| formula | symmetry | system | functional | remark | residual resistivity ρ$_0$ [micro-ohm cm] | concentration-normalised residual resistivity of the defects [μΩ cm per % of sites] |
|---|---|---|---|---|---|---|
| Cu | Fm$\bar{3}$m, cubic | randomly distributed substitutional Mg on Cu sites, concentration of 25.0 per 100 host sites, no thermal vibrations, isotropic average | LDA + Kubo-Greenwood on PBEsol geometries | the lattice partly rebuilt itself on relaxing; a cell changed shape, which a film might not allow | 10.6 | 0.42 |